Simulation summary

Compound, Symmetry, System, Theory, Lowest optical phonon at the zone centre (negative if imaginary) [cm⁻¹]
orthorhombic ordered Hf0.5Zr0.5Sn0.5Si0.5Se4, Pmmm, -, MACE-MPA-0 (machine-learned potential), -124.4
trigonal ordered ZnS0.75Se0.25, P3m1, at p = 3 GPa, Stillinger-Weber (force field), 66.04